{"compound": "non-crystalline Ga-Zn oxide of metal composition Ga:Zn = 1:1", "system": "O atom (bonded to 1 Ga and 2 Zn; 2.86 Å from the defect) at an O vacancy holding one H (charge +1; as H on metal; the missing O was bonded to 2 Ga and 1 Zn; nearest metals Ga at 1.8 Å, Zn at 2.1 Å, Ga at 2.8 Å, Zn at 2.9 Å and Ga at 3.2 Å)", "method": "HSE06 on r2SCAN geometries", "remark": "such values missed their lab check; a learned potential made the glass", "quadrupole coupling C_Q of ¹⁷O [MHz]": 4.76}